Calculated properties

Formula  Symmetry  Case  Theory  Result
InLi  Pm-3m  fixed LiPb cell  revPBE+D3(BJ)  electronic density of states near the Fermi level (within about 0.2 eV) 0.336 states/eV per atom; mean Fermi velocity ⟨v_F⟩ 12.08 10⁵ m/s; G_VRH 14.23 GPa; Young's modulus (Voigt–Reuss–Hill average) 33.92 GPa; C11 24.35 GPa; C12 15.36 GPa
ordered Ge0.5Si0.5O2  Cmmm  -  PBEsol  volume 9 Å³ per atom
Mn2FeZnC  P4/mmm  -0.8% uniaxial strain along [001]  PBE  a 3.889 Å; length of lattice vector c 3.725 Å; crystal density 7.166 g/cm^3; mean nearest-neighbour (NN) spacing 2.061 Å; minimum first-shell coordination distance d_min of C 1.862 Å; longest C bond length in the first coordination shell 1.945 Å
Co4GeSi3  Pmc21  -  PBEsol  formation energy -0.5 eV per atom
Mg2SnGeO6  R3  -  PBE  hole eff. mass (directional harmonic avg.) 1.964 mₑ
MoTaS4  P-6m2  (0001) biaxial strain, ε = +3%  r²SCAN  electronic density of states near the Fermi level (within about 0.2 eV) 0.400 states/eV per atom
Sc3InN4  C2/m  C2/m order with 42% unlike pairs  PBEsol  volume 11 Å³ per atom
Sr2NbTiO6  P4/mmm  +4.5% biaxial strain in the (100) plane, other dimensions held  LDA  electronic density of states near the Fermi level (within about 0.2 eV) 0.212 states/eV per atom; strain energy per atom 64.07 meV/atom; average in-plane stress (tensile positive) 17.01 GPa